{"compound": "amorphous-phase In2O3", "system": "In atom (bonded to 6 O at 2.03 to 2.60 Å), defect-free, quenched sample 5", "method": "r²SCAN with semicore states", "remark": "such values missed their lab check, which had only other elements; a learned potential made the glass", "¹¹⁵In NQCC (C_Q) [MHz]": -365}
{"compound": "amorphous oxide of In and Ga in the atomic ratio 2:1", "system": "In atom (bonded to 6 O at 2.15 to 2.52 Å), defect-free, quenched sample 3", "method": "LAK on r²SCAN geometries", "remark": "such values missed their lab check, which had only other elements; a learned potential made the glass; the sign means little, as η is near 1", "¹¹⁵In NQCC (C_Q) [MHz]": 133}
{"compound": "amorphous oxide of In and Zn in the atomic ratio 5:1", "system": "In atom (bonded to 5 O; 2.61 Å from the defect) at interstitial H (charge -1; as a hydroxyl; nearest metals In at 2.5 Å, In at 2.5 Å, In at 2.6 Å, In at 2.9 Å and In at 2.9 Å)", "method": "r2SCAN", "remark": "such values missed their lab check, which had only other elements; a learned potential made the glass; the structure isn't a minimum in HSE06; it may ionize in a larger cell; metals trap two of the electrons, and in HSE06 such forms are almost never as stable as charge +1; includes a lasting rearrangement of the glass", "¹¹⁵In NQCC (C_Q) [MHz]": -371, "EFG asymmetry parameter η": 0.74}
{"compound": "amorphous In-Zn oxide (In:Zn = 2:1)", "system": "In atom (bonded to 5 O at 2.05 to 2.19 Å), defect-free, quenched sample 7", "method": "LAK on r²SCAN geometries", "remark": "such values missed their lab check, which had only other elements; a learned potential made the glass; the sign means little, as η is near 1", "¹¹⁵In NQCC (C_Q) [MHz]": 193}
{"compound": "amorphous In-Ga-Zn-O (In:Ga:Zn = 10:1:1)", "system": "In atom (bonded to 5 O; 2.88 Å from the defect) at an O vacancy (charge +2; the missing O was bonded to 2 In and 1 Zn; nearest metals Zn at 2.2 Å, In at 2.3 Å, In at 2.9 Å, Ga at 3.0 Å and In at 3.6 Å)", "method": "HSE06 on r²SCAN geometries", "remark": "such values missed their lab check, which had only other elements; a learned potential made the glass", "¹¹⁵In NQCC (C_Q) [MHz]": 400}